Compound  Space group  System  Theory  Surface energy σ [J m-2]
AlFeCo2(110) surface  P4/mmm  top layer AlFeCo2, then AlFeCo2  r²SCAN  2.43